## the reaction Mo(CH3)Cl3* + H* → MoCl3* + CH4* on Mo(110)
r²SCAN+rVV10//rev-vdW-DF2 results
remark: this method puts whole depositions too far uphill; a bond is so stretched that an adsorbate may be little more than its pieces
surface reaction energy ΔE, each adsorbate in its own cell: 1.12 eV

## clean ruthenium (0001) surface, reaction [C4H9S]* + TiCl4 → Cl* + [C4H9S]TiCl3 at a full inhibitor layer of butanethiol (bound by BuSH → C4H9S* + ½ H2; 5.7 per nm²), 1.57 nm² of surface per supercell
optB88-vdW//r²SCAN+rVV10 results
remark: not checked against measurements; the separated products may be too high
ΔE<sub>rxn</sub> (separated reactants → separated products): 1.66 eV